r²SCAN run on Ni4Pt5 (I4/mmm) finished: average volume per atom = 13.4 Å³ per atom
r²SCAN run on CaFe4B4 (P42/n) finished: average volume per atom = 10.6 Å³ per atom
r²SCAN run on Sm2HfN3 (P-3m1) finished: average volume per atom = 14.3 Å³ per atom
r²SCAN run on Cs2CaSiO4 (I-4) finished: average volume per atom = 19.5 Å³ per atom
B3LYP run on Rb2NiTeO6 (P-3m1) finished: average volume per atom = 17.6 Å³ per atom
r²SCAN run on Y3O4F (C2/m) finished: average volume per atom = 13.5 Å³ per atom
r²SCAN run on CsSc3Ir2Sn (I4/mmm) finished: average volume per atom = 30.6 Å³ per atom
r2SCAN+rVV10 run on K2SrCu2Ge2Se6 (C2) finished: average volume per atom = 27.8 Å³ per atom